First-principles data

Within DFT-r2SCAN, Pt at the Σ9 symmetric tilt boundary with GB plane (114) and tilt axis [1-10] in bcc Mo (substitutional at the most open Mo site, one solute per 0.84 nm²) (remark: this method missed its lab check) is found to have an E_seg relative to a substitutional site in bulk Mo (negative if bound) of -0.91 eV.